1. MoH2Cp2 adsorbed on Mo(110) precovered with 1.7 (Cp) per nm², 1.75 nm² cell: rev-vdW-DF2 (remark: this method missed its lab check on clean surfaces; an adsorbate's ring lies on the surface, and has nearly left its metal; an adsorbed state may be short-lived; it may split as it lands) ΔE_ads relative to the clean surface (positive = weaker adsorption) 0.47 eV
2. COOH adsorbate on the Ru(10-15) slab with a pre-existing adlayer of 1.8 Cp rings/nm², 1.69 nm² cell: rev-vdW-DF2 (remark: this method missed its lab check on clean surfaces; the clean surface's cell may differ in width) ΔE_ads relative to the clean surface (positive = weaker adsorption) -0.17 eV